First-principles data

PBEsol predicts that α-PbO2-type TiO2 with 4 Mg for Ti and 8 Sb for Ti in 12 formula units (lowest arrangement found, stress-free) (remark: the same calculation in r2SCAN+rVV10 missed its lab check; these methods wrongly put other TiO2 phases below rutile; the α-PbO2-type cell's phonons weren't tested) has a total-energy difference (this phase minus rutile) of 158.3 meV per formula unit.